Computed values

Sodium on the indium site (Na_In) in rhombohedral IGZO (space group R3m) (ordered approximant, 1e20 defects/cc, each with charge -2, excl. free-carrier scattering, directional avg.) was studied in HSE06 (partly with r2SCAN force constants) + T-matrix and Boltzmann transport (remark: the same calculation in r2SCAN missed its lab check on dopants that give free carriers; the change in the bonds probably reaches beyond the atoms calculated; the real, disordered material conducts heat much less well), where its LTC at 300 K with the defect modelled solely by its mass difference ΔM equals 23.6 W/(m K).

Within r2SCAN ΔSCF on r2SCAN+rVV10 geometries, a C atom (in C4H8O; bonded to H, O and C, and to O of the surface) of reacted butanal (inserted into a surface Si-O bond) on a-SiO2 with OH coverage of 4.1 nm⁻² (adsorption density 0.69 nm⁻²) (remark: not checked against measurements; one small patch, and a learned potential made the glass; the surface is metastable, as it has a lower form; other products may be lower) is found to have a core-level C 1s binding-energy shift (relative to C bonded to H, O and C in gaseous butanal) of 0.37 eV, an initial-state part of the C 1s shift (relative to C bonded to H, O and C in gaseous butanal) of 1.73 eV and a final-state (screening) part of the C 1s shift (relative to C bonded to H, O and C in gaseous butanal) of -1.36 eV.